Calculated properties

Compound, Symmetry, Case, Functional, Result, measured
monoclinic FeNiO5P, #15, -, r2SCAN+U, energy relative to competing phases 12 meV/atom, -
orthorhombic BCr3O6, #62, -, "PBEsol+DMFT at 600 K, paramagnetic", "largest DMFT instantaneous on-site magnetic moment (z component) 3.06 μ_B; DMFT long-time local moment along one axis in the paramagnetic state, maximum over sites 2.9 μ_B; calculated energy gap of the paramagnetic state from dynamical mean-field theory 2.4 eV", -
hexagonal Mn2Sb2Te5, #194, -, DFT-r2SCAN, volumetric mass density 6.09 g/cm3; energy relative to competing phases 17 meV/atom; cohesive energy 2.86 eV per atom, -
tetragonal F6FeLiNi, #102, -, DFT-r2SCAN, maximum local moment m_max 4.01 μ_B; net magnetization 0.36 T; energy by which FM order is favored over the best competing order -49 meV per magnetic atom, -
TiFe3Co4, Im-3m, transition: Curie, "PBE force theorem, Monte Carlo", Curie temperature from the magnetic force theorem 1258 K, -
hexagonal AuBaPb, #194, -, DFT-r2SCAN, atomic volume 33.0 Å³/atom, -
tetragonal AgTe2Tm, -, -, HSEsol, volumetric mass density 7.94 g/cm3; energy relative to competing phases -17 meV/atom, "density 7.78 g/cm³ (tetragonal, AgGdTe2 type, X-ray)"
hexagonal C8Lu, #191, -, DFT-r2SCAN, magnetic moment per atom 0.00 μB/atom, -